With r²SCAN+rVV10, we obtain for Mo substituting for Sr (12-fold site) in Ruddlesden–Popper Sr3Ti2O7 (space group I4/mmm) (8.33% Mo) a total spin moment ms of the cell of 4 Bohr magnetons and a largest local spin magnetic moment μ_spin of 2.711 Bohr magnetons.